Simulation summary

Task: estimate the DFT (r2SCAN) result for Sc3AsOS [P21/m].
Answer: number of electrons in occupied 2p states per O atom 4.9, oxygen 2p band centre (filled states only, Fermi level at zero) -6.20 eV, number of electrons in occupied 3p states per S atom 4.8 and sulfur 3p band centre (filled states only, Fermi level at zero) -5.38 eV